MoP (space group P-6m2), free-standing 3.02 nm thick (0001) film, 19 atomic layers, both faces Mo-terminated, with 5.5 H atoms/nm² adsorbed in an ordered layer on the top face
functional: RPBE on rescaled r2SCAN geometries
remark: not checked against measurements
adsorption energy per H atom (against ½ H2, negative if bound, without zero-point energy): -0.66 eV